Calculated properties

AuSbF6 (R-3) by HISS → theoretical electronic band gap 3.57 eV